DFT results

Compound & System & Method & Remark & Core-level W 4f7/2 binding energy (from the Fermi level, calibrated to one measured line) [eV] & Core-level W 4f7/2 binding-energy shift (relative to the substrate's own line) [eV] \\
\hline
uncovered (110) face of tungsten & surface W atom (bonded to 10 W, and to C of the adsorbate; 0.1 Å above the adsorbate-free surface's top heavy atom; one of 2 alike) beside the adsorbed product of the step Ni(CO)4 → Ni(CO)3* + CO*, coverage = 0.88/nm2 & RPBE ΔSCF on r²SCAN+rVV10 geometries & its lab check passed, but had no case like this; the product may have lower forms & 31.29 & -0.10 \\